When KMoO2(AsO4) in Pnma is calculated with DFT-r2SCAN, the mean Bader basin volume (K) is 18.4 Å³, the mean Bader basin volume (Mo) is 9.1 Å³, the mean Bader basin volume (As) is 7.7 Å³ and the mean Bader basin volume (O) is 14.9 Å³. When HfZrTiAl in I-4m2 is calculated with DFT-r2SCAN, the calculated band gap with spin-orbit coupling is 0.00 eV.